DFT results

crystal & case & theory & remark & result \\
\hline
the reaction (CH3)2NNH2* → N(CH3)2* + NH2* on Rh(111) precovered with 6.0 Cl per nm² & 1.01 nm² cell & harmonic transition-state theory on RPBE//rev-vdW-DF2 & the layer rearranges into a higher form than its reference, and a lower one may exist; may be too fast, as any rise to the separated fragments isn't counted & 200 °C forward rate constant, log10(k/s⁻¹) 6.7; 300 °C forward rate constant, log10(k/s⁻¹) 8.0; 400 °C forward rate constant, log10(k/s⁻¹) 8.9 \\
the reaction Ir(C2H4)2(acac)* → Ir(C2H4)(acac)* + C2H4* on Ir(111) precovered with 6.2 CH3 per nm² & 1.61 nm² cell, acac: acetylacetonate & harmonic transition-state theory on r2SCAN+rVV10//rev-vdW-DF2 & the same calculation in rev-vdW-DF2 missed its lab check on clean surfaces' barriers; a lower path may have been missed; no saddle was found on the path; may be too fast, as any rise to the separated fragments isn't counted & 200 °C forward rate constant, log10(k/s⁻¹) 2.4; 300 °C forward rate constant, log10(k/s⁻¹) 4.3; 400 °C forward rate constant, log10(k/s⁻¹) 5.6; log10 of the reactive sticking coefficient at 300 °C, neglecting site blocking by the layer -6.9 \\